Computed values

Within PET-OMAD-S (machine-learned potential), SnHg3S4 [I-42m] is found to have an elastic constant C11 of 59.13 GPa, an elastic constant C12 of 53.93 GPa, an elastic constant C13 of 49.35 GPa, an elastic constant C33 of 55.09 GPa and an elastic constant C44 of -25.79 GPa.